{"formula": "N on O's site near the interface of amorphous SiO2 on amorphous InGaZnO4", "case": "1.3 Å into the amorphous InGaZnO4 from interface 1", "xc": "HISS", "remark": "one site in one model; includes a wider rearrangement of the stack; an unsure charge correction; its depth differs with its charge; the same calculation in HSE06 missed its lab check", "transition level above valence band of amorphous InGaZnO4 (+3/+2) [eV]": 2.38}